Calculations on the reaction O-H* + Ti(NMe2)4 → O-Ti(NMe2)3* + HNMe2 (Ti(NMe2)4 = tetrakis(dimethylamido)titanium) at a full inhibitor layer of bis(dimethylamino)dimethylsilane (bound by SiMe2(NMe2)2 + H* → SiC4H12N* + C2H7N; 2.1 per nm²) on amorphous SiO2 with 4.1 OH/nm² (1.45 nm² surface unit cell) with rev-vdW-DF2//r2SCAN+rVV10 (remark: not checked against measurements; an unconfirmed saddle; one patch of a glass that a learned potential made; the slab has a lower form) yield a transition-state energy (relative to the separated reactants) of 0.02 eV, an activation barrier (from the adsorbed state) of 0.65 eV and a shift of the transition-state energy by the inhibitor (inhibited less uninhibited surface, each at its best site) of 1.22 eV. Calculations on the reaction Hf-O + NH3 → Hf-NH2 + H-O of one molecule with one Hf-O bond in HfO2 in non-crystalline form (search over bonds of this kind, lowest result) with rev-vdW-DF2 on r2SCAN+rVV10 geometries (remark: barely checked against measurements; a learned potential made the glass; probably about 0.2 eV too low, to judge by coupled cluster on molecules; the search is unsure in glasses with a metal; the attacked bond doesn't fully break) yield a transition-state energy (relative to the free gas and the empty glass) of 0.26 eV. With r2SCAN+rVV10, we obtain for the reaction Mo(NtBu)2(NMe2)2 → Mo(NtBu)(NMe2)2* + NtBu* (Mo(NtBu)2(NMe2)2 = bis(tert-butylimido)bis(dimethylamido)molybdenum) at a full inhibitor layer of butanal (bound by butanal → C4H7O* + ½ H2; 5.9 per nm²), less one molecule per cell, on Mo(110) (clean surface) (1.54 nm² surface unit cell) (remark: not checked against measurements; a structure isn't fully relaxed; a surface atom is drawn up, over an unknown barrier; from a constrained structure, not a true saddle; its electronic state is in doubt) a transition-state energy (relative to the separated reactants) of 5.87 eV, an activation barrier (from the adsorbed state) of 6.61 eV and a shift of the transition-state energy by the inhibitor (inhibited less uninhibited surface, each at its best site) of 10.70 eV. With r2SCAN+rVV10, we obtain for the reaction [C2H5S2]* + MoO2Cl2 → Cl* + [C2H5S2]MoO2Cl at a full inhibitor layer of 1,2-ethanedithiol (bound by ethanedithiol + OH* → C2H5S2* + H2O; 2.7 per nm²), less one molecule per cell, on amorphous Al2O3 with 7.2 OH/nm² (1.11 nm² surface unit cell) (remark: not checked against measurements; one patch of a glass that a learned potential made; the slab has a lower form) a transition-state energy (relative to the separated reactants) of -0.70 eV, an activation barrier (from the adsorbed state) of 0.76 eV, a reaction energy (from the separated reactants to the adsorbed products) of -1.39 eV and a reaction energy (from the separated reactants to the separated products) of -0.32 eV. With PBE0-D3(BJ) on r2SCAN+rVV10 geometries, we obtain for the reaction Si-Si + HF → Si-F + H-Si of one molecule with one Si-Si bond in amorphous hydrogenated silicon with 10 at.% hydrogen content (simulated as H12Si108) (one Si–Si bond (2.49 Å) chosen for a low-lying TS, with 4 Si around the attacked atom and 4 Si around the leaving atom, whose other bonds lie at 82°, 111° and 132° to it) (remark: barely checked against measurements; a learned potential made the glass; other bonds change too; some cells of the glass have a lower form; probably about 0.2 eV too low, to judge by coupled cluster on molecules; the highest of 2 saddles) a transition-state energy (relative to the free gas and the empty glass) of 0.76 eV. Calculations on the reaction O-[C6H11]* + HfCl4 → O-HfCl3* + [C6H11]Cl at a full inhibitor layer of 3-hexyne (bound by hexyne + H* → C6H11*; 2.8 per nm²), less one molecule per cell, on Cu2O(100) with 5.6 bridging OH per nm² (a model of copper's native oxide) (1.43 nm² cell) with HSE06-D3(BJ)//r2SCAN+rVV10 (remark: not checked against measurements; a higher saddle may lie on the way; a surface atom is drawn up, over an unknown barrier; an unconfirmed saddle; other bonds change too) yield a transition-state energy (relative to the separated reactants) of 2.55 eV and an activation barrier (from the adsorbed state) of 3.75 eV. With optB88-vdW//r2SCAN+rVV10, we obtain for the reaction Mo(CO)6 → Mo(CO)5* + CO* at a full inhibitor layer of trimethylamine (bound by NMe3 → C3H8N* + ½ H2; 3.4 per nm²) on W(110) (clean surface) (1.48 nm² surface unit cell) (remark: not checked against measurements; other bonds change too; the inhibitors move aside, over an unknown barrier; the top may be a constrained point on the way into the layer) a transition-state energy (relative to the separated reactants) of 0.41 eV and a shift of the transition-state energy by the inhibitor (inhibited less uninhibited surface, each at its best site) of 4.91 eV. With rev-vdW-DF2//r2SCAN+rVV10, we obtain for the reaction Mo(NtBu)2(NMe2)2 → Mo(NtBu)2(NMe2)* + NMe2* (Mo(NtBu)2(NMe2)2 = bis(tert-butylimido)bis(dimethylamido)molybdenum) at a full inhibitor layer of pyridine (bound by pyridine → C5H4N* + ½ H2; 4.5 per nm²), less one molecule per cell, on bare (100) face of TiN (1.78 nm² surface unit cell) (remark: not checked against measurements; from a constrained structure, not a true saddle) a transition-state energy (relative to the separated reactants) of 0.82 eV, an activation barrier (from the adsorbed state) of 1.44 eV and a shift of the transition-state energy by the inhibitor (inhibited less uninhibited surface, each at its best site) of 2.99 eV. Calculations on the reaction HfI4 → HfI3* + I* at a full inhibitor layer of acetic acid (bound by AcOH → C2H3O2* + ½ H2; 7.6 per nm²), less one molecule per cell, on Ru(0001) (clean surface) (1.57 nm² surface unit cell) with r2SCAN+rVV10 (remark: not checked against measurements; from a constrained structure, not a true saddle; the top may be a constrained point on the way into the layer) yield a transition-state energy (relative to the separated reactants) of -0.04 eV and a shift of the transition-state energy by the inhibitor (inhibited less uninhibited surface, each at its best site) of 5.54 eV. Calculations on the reaction Si-O + H2O → Si-OH + H-O of one molecule with one Si-O bond in Zn2SiO4 in non-crystalline form (for cleavage of an individual 1.62 Å Si–O bond chosen for a low-lying transition state, target Si bearing 4 O, departing O shared by 1 Si and 2 Zn at 95° and 142° to that bond) with rev-vdW-DF2 on r2SCAN+rVV10 geometries (remark: barely checked against measurements; a learned potential made the glass; other bonds change too; probably about 0.2 eV too low, to judge by coupled cluster on molecules; the search is unsure in glasses with a metal; the attacked bond doesn't fully break; includes a lasting rearrangement of the glass) yield a transition-state energy (relative to the free gas and the empty glass) of 0.09 eV. Calculations on the reaction Si-C + H2 → Si-H + H-C of one molecule with one Si-C bond in organosilicate glass (SiCOH) with CH2 as a quarter of its bridges (modelled as Si32C16O48H32) (at one 1.87 Å bond picked for a low product, with the attacked Si bonded to 2 O and 2 C, and the leaving C to 2 H and 2 Si at angles of 107°, 111° and 116° to the bond) with PBE0-D3(BJ) on r2SCAN+rVV10 geometries (remark: barely checked against measurements; the glass is a bond-switching model; other bonds change too; probably about 0.2 eV too low, to judge by coupled cluster on molecules) yield a transition-state energy (relative to the free gas and the empty glass) of 2.75 eV and an activation barrier (from the molecule's lowest state beside the bond) of 2.90 eV. Calculations on the reaction Si-H + H2 → Si-H + H2 of one molecule with one Si-H bond in hydrogenated amorphous silicon nitride (SiN:H) with 20% H (modelled as Si44N62H26) (at one 1.45 Å bond picked as typical, with the attacked Si bonded to 1 H and 3 N, and the leaving H to 1 Si) with PBE0-D3(BJ) on r2SCAN+rVV10 geometries (remark: barely checked against measurements; the glass is a bond-switching model; probably about 0.2 eV too low, to judge by coupled cluster on molecules; a higher saddle may lie on the way) yield a transition-state energy (relative to the free gas and the empty glass) of 2.59 eV and an activation barrier (from the molecule's lowest state beside the bond) of 2.16 eV. With HSE06-D3(BJ)//r2SCAN+rVV10, we obtain for the reaction HfCp2Cl2 → Hf(C5H5)2Cl* + Cl* (HfCp2Cl2 = dichlorobis(cyclopentadienyl)hafnium) on hydroxylated ZrO2(-111) in the monoclinic phase, with 4.5 bridging OH/nm² (1.33 nm² surface unit cell) (remark: r2SCAN+rVV10 missed its lab check on barriers) a transition-state energy (relative to the separated reactants) of -1.82 eV. With optB88-vdW//r2SCAN+rVV10, we obtain for the reaction MoOCl4 → MoOCl3* + Cl* (opening one of the surface's Si-Si bonds) on Si(100)-(2×1) with two H per dimer, one on each dimer atom (1.18 nm² surface unit cell) (remark: r2SCAN+rVV10 missed its lab check on barriers; a higher saddle may lie on the way; a spin crossing wasn't calculated; from a constrained structure, not a true saddle; its electronic state is in doubt; the path was followed in a higher electronic state) a transition-state energy (relative to the separated reactants) of -1.34 eV. Calculations on the reaction Hf(MeCp)2Me(OMe) → Hf(MeCp)2(OMe)* + Me* (Hf(MeCp)2Me(OMe) = methoxo(methyl)bis(methylcyclopentadienyl)hafnium) at a full inhibitor layer of aniline (bound by aniline → C6H6N* + ½ H2; 5.4 per nm²), less one molecule per cell, on Cu(111) (clean surface) (1.48 nm² surface unit cell) with rev-vdW-DF2//r2SCAN+rVV10 (remark: not checked against measurements; a lower path may exist; a surface atom is drawn up, over an unknown barrier; from a constrained structure, not a true saddle) yield a transition-state energy (relative to the separated reactants) of 1.95 eV, an activation barrier (from the adsorbed state) of 2.50 eV and a shift of the transition-state energy by the inhibitor (inhibited less uninhibited surface, each at its best site) of 2.24 eV. With PBE0-D3(BJ) on r2SCAN+rVV10 geometries, we obtain for the reaction P-O + H2 → P-H + H-O of one molecule with one P-O bond in amorphous phosphosilicate with a 1:8 phosphorus-to-silicon atom ratio (represented by Si32P4O74) (one typical site, d(P–O) = 1.57 Å, ∠P–O–Si = 153°, attacked P coordination 4 O, leaving O coordination 1 P + 1 Si) (remark: barely checked against measurements; the glass is a bond-switching model; probably about 0.2 eV too low, to judge by coupled cluster on molecules; the highest of 2 saddles; the H passes by way of another atom; a higher saddle may lie on the way) a transition-state energy (relative to the free gas and the empty glass) of 2.31 eV and an activation barrier (from the molecule's lowest state beside the bond) of 2.46 eV. Calculations on the reaction N-H* + MoCl5 → N-MoCl4* + HCl at a full inhibitor layer of butylamine (bound by BuNH2 → C4H11N*; 1.7 per nm²), less one molecule per cell, on a-Si3N4 with 4.3 NH2/nm² and 4.3 NH/nm² (1.16 nm² surface unit cell) with HSE06-D3(BJ)//r2SCAN+rVV10 (remark: not checked against measurements; an unconfirmed saddle; its edge-sharing tetrahedra may be unusually reactive; one patch of a glass that a learned potential made; the slab has a lower form) yield a transition-state energy (relative to the separated reactants) of -1.67 eV, an activation barrier (from the adsorbed state) of 0.22 eV and a shift of the transition-state energy by the inhibitor (inhibited less uninhibited surface, each at its best site) of -0.41 eV. With r2SCAN on r2SCAN+rVV10 geometries, we obtain for the reaction Si-O + HBr → Si-Br + H-O of one molecule with one Si-O bond in porous carbon-doped oxide (SiCOH) with a methyl-to-silicon ratio of 2:3 (Si27C18O45H54 supercell) (search over bonds of this kind, lowest result) (remark: barely checked against measurements; the glass is a bond-switching model; probably about 0.2 eV too low, to judge by coupled cluster on molecules) a transition-state energy (relative to the free gas and the empty glass) of 0.96 eV. Calculations on the reaction B-O + H2O → B-OH + H-O of one molecule with one B-O bond in B/P co-doped amorphous silica (3 B and 2 P per 14 Si, Si28B6P4O75 supercell) (one typical site, d(B–O) = 1.35 Å, ∠B–O–Si = 142°, attacked B coordination 3 O, leaving O coordination 1 B + 1 Si) with r2SCAN on r2SCAN+rVV10 geometries (remark: barely checked against measurements; the glass is a bond-switching model; probably about 0.2 eV too low, to judge by coupled cluster on molecules) yield a transition-state energy (relative to the free gas and the empty glass) of 0.91 eV and an activation barrier (from the molecule's lowest state beside the bond) of 1.28 eV. Calculations on the reaction O-[C5H13O2Si]* + MoO2Cl2 → O-MoOCl2(O[C5H13O2Si])* at a full inhibitor layer of trimethoxy(propyl)silane (bound by Si(nPr)(OMe)3 + H* → SiC5H13O2* + CH4O; 2.0 per nm²) on amorphous TiO2 with 4.1 OH/nm² (1.46 nm² surface unit cell) with HSE06-D3(BJ)//r2SCAN+rVV10 (remark: not checked against measurements; an unconfirmed saddle; one patch of a glass that a learned potential made) yield a transition-state energy (relative to the separated reactants) of 0.56 eV and an activation barrier (from the adsorbed state) of 2.16 eV. With r2SCAN+rVV10, we obtain for the reaction [C6H5N]H* + CoCp2 → [C6H5N]Co(C5H5)* + CpH (CoCp2 = bis(cyclopentadienyl)cobalt) at a full inhibitor layer of aniline (bound by aniline → C6H6N* + ½ H2; 2.0 per nm²), less one molecule per cell, on Co(0001) (clean surface) (1.47 nm² surface unit cell) (remark: not checked against measurements; a structure isn't fully relaxed; from a constrained structure, not a true saddle) a transition-state energy (relative to the separated reactants) of 1.98 eV and an activation barrier (from the adsorbed state) of 3.00 eV. With r2SCAN+rVV10, we obtain for the reaction Al-O + H2O → Al-OH + H-O of one molecule with one Al-O bond in amorphous Al2SiO5 (at one 1.92 Å bond picked for a low transition state, with the attacked Al bonded to 5 O, and the leaving O to 3 Al at angles of 124° and 127° to the bond) (remark: barely checked against measurements; a learned potential made the glass; probably about 0.2 eV too low, to judge by coupled cluster on molecules; the search is unsure in glasses with a metal; a higher saddle may lie on the way) a transition-state energy (relative to the free gas and the empty glass) of -1.19 eV and an activation barrier (from the molecule's lowest state beside the bond) of 0.55 eV. With rev-vdW-DF2//r2SCAN+rVV10, we obtain for the reaction HfCp2Cl2 → Hf(C5H5)2Cl* + Cl* (HfCp2Cl2 = dichlorobis(cyclopentadienyl)hafnium) on Pt(111) (clean surface) (1.07 nm² surface unit cell) (remark: r2SCAN+rVV10 missed its lab check on barriers; its electronic state is in doubt; the saddle covers only part of the step; the saddle may be that of another motion) a transition-state energy (relative to the separated reactants) of -0.90 eV. Calculations on the reaction O-H* + Ru(EtCp)2 → O-Ru(EtCp)* + EtCpH (Ru(EtCp)2 = bis(ethylcyclopentadienyl)ruthenium) at a full inhibitor layer of aniline (bound by aniline + OH* → C6H6N* + H2O; 3.6 per nm²), less one molecule per cell, on wurtzite-type CoO(0001) surface with a bridging OH coverage of 5.7 nm⁻² (model of the native oxide of Co) (1.40 nm² surface unit cell) with r2SCAN+rVV10 (remark: not checked against measurements; the reference layer relaxed to a lower form) yield a transition-state energy (relative to the separated reactants) of 2.29 eV, an activation barrier (from the adsorbed state) of 3.38 eV, a shift of the transition-state energy by the inhibitor (inhibited less uninhibited surface, each at its best site) of 1.46 eV, a reaction energy (from the separated reactants to the adsorbed products) of 1.10 eV and a reaction energy (from the separated reactants to the separated products) of 1.68 eV. With HSE06-D3(BJ)//r2SCAN+rVV10, we obtain for the reaction C-H* + MoO2Cl2 → C-MoO2Cl* + HCl (ligand exchange on a hydrogen-ended surface) on diamond(111), with one H on each top C atom (surface cell area 0.88 nm²) (remark: not checked against measurements) a transition-state energy (relative to the separated reactants) of 3.22 eV and a reverse barrier (from the adsorbed products) of 2.15 eV. Calculations on the reaction O-[C3H9Si]* + Hf(NMe2)4 → O-Hf(NMe2)3* + [C3H9Si]NMe2 (Hf(NMe2)4 = tetrakis(dimethylamido)hafnium) at a full inhibitor layer of (dimethylamino)trimethylsilane (bound by SiMe3(NMe2) + H* → SiC3H9* + C2H7N; 2.7 per nm²), less one molecule per cell, on OH-terminated a-MoO3 (4.1 OH/nm²) as a model for molybdenum native oxide (1.46 nm² surface unit cell) with r2SCAN+rVV10 (remark: not checked against measurements; from a constrained structure, not a true saddle; its electronic state is in doubt; may be too low, as electrons probably enter the slab's coarsely sampled conduction band; one patch of a glass that a learned potential made) yield a transition-state energy (relative to the separated reactants) of 1.47 eV and an activation barrier (from the adsorbed state) of 3.03 eV. With r2SCAN on r2SCAN+rVV10 geometries, we obtain for the reaction C=C + HF → C(F)-CH of one molecule with one C=C bond in amorphous carbon hydrogenated to 36 at.% H (model composition C96H54) (at one 1.34 Å bond picked for a low transition state, with the attacked C bonded to 3 C, and the double bond's other C to 1 H and 2 C at angles of 116° and 128° to the bond) (remark: barely checked against measurements; the glass is a bond-switching model; probably about 0.2 eV too low, to judge by coupled cluster on molecules) a transition-state energy (relative to the free gas and the empty glass) of 0.68 eV and an activation barrier (from the molecule's lowest state beside the bond) of 0.94 eV. With r2SCAN+rVV10, we obtain for the reaction O-H* + MoCl5 → O-MoCl4* + HCl at a full inhibitor layer of (dimethylamino)trimethylsilane (bound by SiMe3(NMe2) + H* → SiC3H9* + C2H7N; 2.5 per nm²) on amorphous Si2N2O with surface coverages of 1.7 nm⁻² for NH2, 3.4 nm⁻² for OH and 3.4 nm⁻² for NH (1.18 nm² surface unit cell) (remark: not checked against measurements; its edge-sharing tetrahedra may be unusually reactive; one patch of a glass that a learned potential made; the slab has a lower form) a transition-state energy (relative to the separated reactants) of 1.79 eV, an activation barrier (from the adsorbed state) of 2.37 eV, a shift of the transition-state energy by the inhibitor (inhibited less uninhibited surface, each at its best site) of 2.65 eV, a reaction energy (from the separated reactants to the adsorbed products) of 1.23 eV and a reaction energy (from the separated reactants to the separated products) of 0.93 eV. Calculations on the reaction La-O + H2O → La-OH + H-O of one molecule with one La-O bond in LaAlO3 in non-crystalline form (averaged over 2 representative bonds) with r2SCAN+rVV10 (remark: barely checked against measurements; a learned potential made the glass; probably about 0.2 eV too low, to judge by coupled cluster on molecules; the search is unsure in glasses with a metal; many such bonds gave no path; the molecule may have easier ways to react; at some sites the attacked bond doesn't fully break; at some sites a higher saddle may lie on the way) yield a transition-state energy (relative to the free gas and the empty glass) of 0.12 eV. With ωB97M-V//r2SCAN+rVV10, we obtain for the reaction SiH2(g) + CH3* → CH2(SiH3)* (insertion in a surface bond) at a surface Si atom on 4H-SiC(0001), otherwise H-terminated (next to an H-covered Si atom, in-plane cell area 0.98 nm²) (remark: not checked against measurements; a structure isn't fully relaxed) a transition-state energy (relative to the separated reactants) of 0.80 eV. With r2SCAN on r2SCAN+rVV10 geometries, we obtain for the reaction Si-CH3 + HCl → Si-Cl + CH4 of one molecule with one Si-CH3 bond in hydrogenated amorphous silicon carbide (a-SiC:H, 42 at.% H, Si40C44H60 cell) (one representative site: d(Si–C) = 1.89 Å, attacked Si neighbors 4 C, leaving C neighbors 3 H + 1 Si, ∠Si–C–X = 111°, 111°, 112° from this bond) (remark: barely checked against measurements; the glass is a bond-switching model; probably about 0.2 eV too low, to judge by coupled cluster on molecules) a transition-state energy (relative to the free gas and the empty glass) of 1.73 eV and an activation barrier (from the molecule's lowest state beside the bond) of 0.73 eV.